Calculated properties

formula & space group & case & method & remark & result \\
\hline
non-crystalline In–Ga–Zn oxide with [In]:[Ga]:[Zn] = 1:4:1 & - & Ga atom (bonded to 4 O at 1.82 to 1.85 Å) (the lower in coupling of 2 such), defect-free, melt-quenched sample 4 & r2SCAN with semicore states & such values missed their lab check; a learned potential made the glass & quadrupole coupling C_Q of ⁷¹Ga -13.1 MHz \\
a-In-Ga-O (cation ratio In:Ga = 1:2) & - & O atom (bonded to 1 In and 2 Ga at 1.87 to 2.18 Å), defect-free, melt-quenched sample 7 & r2SCAN with semicore states & such values missed their lab check; a learned potential made the glass & quadrupole coupling C_Q of ¹⁷O 5.99 MHz \\
aminated (001) surface of monoclinic HfO2 with 3.8 bridging NH2 and 3.8 bridging OH groups per nm² & - & intact adsorbed pyridine, areal coverage of 0.95 per square nanometer & r2SCAN on r2SCAN+rVV10 geometries & the surface is metastable, as it has a lower form & shift of the vacuum level by the adsorbate (relative to the adsorbate-free surface) -0.92 eV \\
Rh2Si & Pnma & pair made of the rhodium vacancy and an interstitial carbon atom, vacancy at the Rh 4c site, NN shell Si at 2.47 Å & r2SCAN + defect scattering theory & not checked against measurements & residual resistivity in the dilute limit (averaged over directions) 60.0 μΩ cm per at.%; residual resistivity in the dilute limit (along a) 65.4 μΩ cm per at.%; residual resistivity in the dilute limit (along b) 65.6 μΩ cm per at.%; residual resistivity in the dilute limit (along c) 49.0 μΩ cm per at.% \\
clean W(110) & - & O atom (bonded to S, and to W of the surface) of intact adsorbed MeSO3H, areal coverage of 0.88 per square nanometer & r2SCAN+rVV10 & at best metastable, as a reacted form is lower & bond length O-S 1.48 Å; bond length O-W (to the surface) 2.15 Å; height above the adsorbate-free surface's top heavy atom 2.3 Å \\
non-crystalline In–Ga–Zn oxide with [In]:[Ga]:[Zn] = 5:1:3 & - & Zn atom (bonded to 5 O; 3.35 Å from the defect) at an O vacancy (charge 0; the missing O was bonded to 1 In, 1 Ga and 1 Zn; nearest metals Ga at 1.4 Å, Zn at 1.6 Å, In at 2.1 Å, Zn at 3.3 Å and Zn at 3.4 Å) & r2SCAN & such values missed their lab check; a learned potential made the glass & quadrupole coupling C_Q of ⁶⁷Zn 13.4 MHz; field-gradient asymmetry η 0.74 \\
reaction Ru(PhEt)(chd)(g) + 37/2 O2(g) → Ru(s) + 14 CO2(g) + 9 H2O(g) & - & PhEt: ethylbenzene, chd: 1,3-cyclohexadiene & CCSD(T) with measured sublimation enthalpies & - & reaction enthalpy at 298 K -81.24 eV \\
HfO4Si & I41/amd & pair made of yttrium incorporated on the hafnium sublattice and antisite silicon on the hafnium sublattice, charge -2, spin 1/2, about C1 symmetry, nucleus: Hf with 8 O at 2.03 to 2.31 Å, 3.45 Å from the atom with the most spin & DD-PBE0 on HSE06 geometries & - & net spin on the atom (in its Voronoi cell) 0.001 electrons \\
clean (11-20) surface of InN & - & reaction N2H4(g) → N2H3* + H* (dissociative adsorption; N2H3 goes to the In atom and H to the N atom) at two bonded surface atoms (bare In and bare N), lateral cell area of 1.40 nm² & RPBE//r2SCAN+rVV10 & not checked against measurements & adsorption energy before reaction (negative if bound) -1.05 eV; reaction energy (from the separated reactants to the product) -0.56 eV; reaction energy (from the separated reactants to the product, at the best site found) -1.19 eV \\
SiO2/Si(001) & - & added P atom (bonded to 1 O at 1.64 Å and 2 Si at 2.29 Å; 1.1 Å into the Si from the interface) at a Si dangling bond (backed by two Si and one O) with P in place of the Si (charge 0; 1.1 Å into the Si from the interface) in a stack & HSE06 & one small model of the interface & intrinsic-atomic-orbital (IAO) charge of P (ground state) 0.36 e \\
CH3NCH2 on Pt(111) & - & - & optB88-vdW//rev-vdW-DF2 & the same calculation in rev-vdW-DF2 missed its lab check & adsorption energy (negative if bound) -1.55 eV; formation energy (against CH4(g), NH3(g) and H2(g)) 1.49 eV \\
C & Fd-3m & pair made of a monovacancy and substitutional nitrogen, μ_tot(q = +1) = 0 μB, μ_tot(q = 0) = 1 μB & HISS & may be a broken-symmetry spin state; such values missed their lab check & vertical emission energy if radiative (electron capture at charge +1) 5.13 eV; vertical photoionization energy (electron release from charge 0) 5.38 eV; vertical emission energy if radiative (hole capture at charge 0) 0.64 eV; vertical photoionization energy (hole release from charge +1) 0.89 eV \\